First-principles data

Within r2SCAN+rVV10, Laves phase CsBi₂ is found to have a R(450 nm) of 62 %, a R(550 nm) of 80 %, a R(633 nm) of 88 % and a R(650 nm) of 88 %.

CsRbRe2O8 (R-3m) was studied in HSE, where its calculated lowest direct bandgap equals 6.09 eV, its calculated band gap including spin-orbit coupling equals 5.95 eV and its calculated lowest direct bandgap including spin-orbit interaction equals 6.07 eV.

La₄GeSbTe₂ (P2/m, monoclinic) was studied in r2SCAN+rVV10, where its calculated band gap E_g equals 0.00 eV.

C₁₄H₁₇N₃O₄S (P1̄, triclinic) was studied in r2SCAN+rVV10, where its energy above the convex hull equals 229 meV atom⁻¹, its crystal binding energy relative to isolated atoms equals 4.75 eV per atom and its mass density equals 1.50 g/cm3.

Within r2SCAN+rVV10, In₅P₃Te₃ (Pmm2, orthorhombic) is found to have an elastic modulus c44 of 31.1 GPa, an elastic modulus c55 of 32.6 GPa and an elastic modulus c66 of 12.7 GPa.

TiPd₂Au (Pmmn, orthorhombic) was studied in r²SCAN, where its atomic volume equals 15.5 A^3/atom.

Within r2SCAN+rVV10, C₁₀H₁₀Cl₂N₂Si (P1̄, triclinic) is found to have an average net Bader charge per N atom of -1.51 e, an average net Bader charge per H atom of -0.04 e, an average net Bader charge per Si atom of 2.95 e, an average net Bader charge per C atom of 0.20 e and an average net Bader charge per Cl atom of -0.78 e.

TmNiAl2 (Cmcm) was studied in r²SCAN, where its hyperbolic window width equals 0.00 eV and its absorptive part ε_2 of the interband dielectric function averaged from 800 to 2500 nm equals 27.

Within r2SCAN+rVV10, In3SbTe2 (Immm) is found to have an elastic modulus c11 of 87.7 GPa, an elastic modulus c12 of 26.5 GPa, an elastic modulus c13 of 43.9 GPa, an elastic modulus c22 of 111 GPa, an elastic modulus c23 of 29.1 GPa and an elastic modulus c33 of 84.7 GPa.

Within r2SCAN+rVV10, BaSb₂Cl₁₂ (P1, triclinic) is found to have a Ba 5p orbital occupancy per atom of 6.0, a barium 5p band centre (filled states only, valence band top at zero) of -11.53 eV, a Sb 5s orbital occupancy per atom of 1.3, an antimony 5s band centre (filled states only, valence band top at zero) of -10.41 eV, a Sb 5p orbital occupancy per atom of 2.2 and a Cl 3p orbital occupancy per atom of 5.4.

LiSr₃NbO₆ (R3̄c, rhombohedral) was studied in r²SCAN, where its mean Bader atomic volume of lithium equals 3.6 Å³, its mean Bader atomic volume of strontium equals 16.6 Å³, its mean Bader atomic volume of niobium equals 8.7 Å³ and its mean Bader atomic volume of oxygen equals 15.5 Å³.

Within r²SCAN, titanite-type CaSi2O5 (C2/c) is found to have an elastic modulus c11 of 276 GPa, an elastic modulus c12 of 92.3 GPa, an elastic modulus c13 of 95.8 GPa, an elastic modulus c22 of 420 GPa, an elastic modulus c23 of 120 GPa and an elastic modulus c33 of 381 GPa.

Sr₅Ag₂F₁₂ (C2/m, monoclinic) was studied in HSE, where its calculated lowest direct bandgap equals 4.64 eV and its calculated band gap including spin-orbit coupling equals 4.58 eV.

Within r²SCAN, Pt₂BiTe (P6̄m2, hexagonal) is found to have a G of 24.4 GPa, an elastic modulus of 68.8 GPa, a Poisson's ratio ν of 0.41, a mass density of 13.4 g/cm3, a B of 122 GPa and a Ranganathan–Ostoja-Starzewski anisotropy index of 1.0.

Within r²SCAN, Mg₁₆TiAl₁₂ (I4̄3m, cubic) is found to have a mean Bader atomic volume of magnesium of 8.1 Å³, a mean Bader atomic volume of titanium of 16.0 Å³ and a mean Bader atomic volume of aluminum of 34.7 Å³.

BaCaPtO3 (C2/m) was studied in HSE, where its calculated lowest direct bandgap equals 2.19 eV, its calculated band gap including spin-orbit coupling equals 1.96 eV and its calculated lowest direct bandgap including spin-orbit interaction equals 1.96 eV.

Within r2SCAN+rVV10, RbBePaSe₄ (P2₁/m, monoclinic) is found to have an average net Bader charge per Rb atom of 0.83 e, an average net Bader charge per Be atom of 1.62 e, an average net Bader charge per Pa atom of 2.18 e and an average net Bader charge per Se atom of -1.16 e.

Ba₃GdTiS₆ (R3̄c, rhombohedral) was studied in r2SCAN+rVV10, where its heat of formation equals -2.33 eV per atom.

Mg8Zn2Ga (C2/m) was studied in r²SCAN, where its Zn-site V_zz equals 1.92 ×10²¹ V/m², its (V_xx − V_yy)/V_zz at the Zn site equals 0.49, its absolute value of eQV_zz/h at the zinc nucleus equals 5.67 MHz, its highest-frequency Zn NQR line equals 1.63 MHz, its Ga-site V_zz equals -2.79 ×10²¹ V/m² and its (V_xx − V_yy)/V_zz at the Ga site equals 0.86.

Ag₅S₂F₂ (C2/m, monoclinic) was studied in r²SCAN, where its g(E_F) equals 0.19 per eV per atom.

Within r2SCAN+U+rVV10 shifted to the HSE06 gap, MnGeBr₄ (C2/m, monoclinic) is found to have a direct absorption onset at α = 1 μm⁻¹ of 3.89 eV, a calculated absorption onset relative to the band gap of 0.43 eV, a direct absorption onset at α = 10 μm⁻¹ of 4.09 eV, a 589 nm absorption coefficient due to k-conserving transitions of 0.00 per μm and a photovoltaic efficiency limit of a 0.5 μm film from direct optical transitions of 0.1 %.

Within r²SCAN, TaNb2C3 (C2/m) is found to have an elastic modulus c44 of 254 GPa, an elastic modulus c55 of 248 GPa, an elastic modulus c66 of 218 GPa, an elastic modulus c15 of -46.5 GPa, an elastic modulus c25 of 46.8 GPa and an elastic modulus c35 of 0.7 GPa.

Within r²SCAN, Y₃AsSe₂ (Immm, orthorhombic) is found to have an elastic modulus c11 of 142 GPa, an elastic modulus c12 of 25.1 GPa, an elastic modulus c13 of 74.8 GPa, an elastic modulus c22 of 205 GPa, an elastic modulus c23 of 26.7 GPa and an elastic modulus c33 of 134 GPa.

ZnPdScO₄ (C2/c, monoclinic) was studied in r²SCAN, where its electron effective mass m_e* at 18° to [101] equals 0.54 m_0, its electron effective mass m_e* at 7° to [101̄] equals 0.70 m_0 and its electron effective mass along b equals 0.87 m_0.